Computed values

Calculations on a freestanding sheet of MgP2SnS6 (ε_biax = +1.6% in plane) with PBEsol yield a calculated smallest direct gap of 2.286 eV.